DFT results

With r²SCAN, we obtain for a Si dangling bond (backed by two Si and one Ge, a model of the Pb1 centre) near the interface of SiO2 on Si0.75Ge0.25(001) with the in-plane lattice parameter of the Si0.75Ge0.25 fixed to that of Si (1.0 Å into the Si0.75Ge0.25 from interface 1, total charge 0, reaction: Si-Cl + H2O → Si-OH + HCl) (remark: one path at one site in one model; an end point may not be fully relaxed; not checked against measurements) a forward activation energy of 1.18 eV, a reverse barrier of 0.67 eV and a ΔE_rxn of 0.51 eV.
With HISS, we obtain for Si dangling bond back-bonded to two Si and one O near the Al2O3/Si(001) interface (0.6 Å into the Si from interface 1, the upper (001) face of Si against Al2O3, total charge 0, reaction: Si-H → bare Si + H on a nearby anion) (remark: one path at one site in one model; the same calculation in HSE06 missed its lab check) a forward activation energy of 2.19 eV.